Within r2SCAN, pyrite-type GeO2 is found to have a formation energy of -1.6 eV per atom. Experimentally, GeO2 (hexagonal, P3121) has a formation enthalpy of -558.35 kJ/mol, or -1.929 eV/atom (298 K).

orthorhombic KWSbO6 (space group Imma) was studied in r2SCAN, where its theoretical density equals 5.43 g/cc, its energy above the convex hull of competing phases equals 14 meV atom⁻¹ and its cohesive energy equals 5.21 eV per atom. Measurements on KWSbO6 (pyrochlore-related, Fd-3m) find a density of 5.4886 g/cm³ (powder, calculated from X-ray cell).

orthorhombic thallium copper thorium telluride TlCuThTe3 (space group Cmcm) was studied in r2SCAN+rVV10, where its magnetic moment equals 0.0 Bohr magnetons per atom.

Within PBE, hexagonal Li-Pd-Pt compound Li4PdPt (space group P6/mmm) is found to have a theoretical density of 6.60 g/cc, an energy above the convex hull of competing phases of -2 meV atom⁻¹, a cohesive energy of 3.08 eV per atom and a density of states at the Fermi level of 0.23 per eV per atom.